Simulation summary

crystal; system; functional; remark; contrib. of named motion to band [%]
amorphous SiO2 with 4.1 OH per nm²; "band of the rock of CH3 bonded to N (mixed with the antisymmetric N-C stretch of CH3 bonded to N; the 4th highest in wavenumber of 4 such; one mode per cell) at the reacting site before the step O-H* + O-SiMe2(NMe2)* → (O)2SiMe2* + HNMe2 (earlier: SiMe2(NMe2)2 binds at O-H and loses NMe2 as HNMe2), 1.5 nm² cell"; r2SCAN+rVV10; one small patch, and a learned potential made the glass; 53